DFT results

1. Cu$_{2}$CdHg$_{3}$Ga$_{2}$Se$_{8}$ [C2, No. 5]: DFT (PBEsol) energy of mixing from CuHg2GaSe4 and CuCd2GaSe4 in the I-42m structure 0.305 meV/atom